DFT-PBEsol gives Ga4AlPAs4 in R3m a lattice parameter a of 3.975 Å, a lattice constant c of 48.70 Å, a density of 4.758 g cm⁻³ and a mean nearest-neighbour (NN) spacing of 2.422 Å.
DFT-PBE predicts that WZ indium arsenide (+1% [1-100] uniaxial strain) has a lattice parameter a of 4.397 Å, a lattice constant c of 7.164 Å, a density of 5.291 g cm⁻³, a mean nearest-neighbour (NN) spacing of 2.681 Å, a min. As–1NN distance of 2.681 Å and a longest As bond length in the first coordination shell of 2.688 Å. When unstrained InAs (sphalerite, F-43m) is measured, the density is 5.66 g/cm³. When unstrained InAs (wurtzite, P63mc) is measured, a = 4.274 Å.
DFT-PBEsol gives In2GeSiO7 in Cm (-0.75% uniaxial strain along [100]) a lattice parameter a of 6.551 Å, a b-axis length of 8.794 Å, a lattice constant c of 4.856 Å, a density of 5.365 g cm⁻³, a mean nearest-neighbour (NN) spacing of 1.764 Å and a min. O–1NN distance of 1.610 Å.
DFT-PBE predicts that Ta<sub>4</sub>VC<sub>5</sub> in R-3m has a lattice parameter a of 3.136 Å, a lattice constant c of 38.10 Å, a density of 12.81 g cm⁻³, a mean nearest-neighbour (NN) spacing of 2.201 Å, a min. V–1NN distance of 2.151 Å and a longest V bond length in the first coordination shell of 2.151 Å.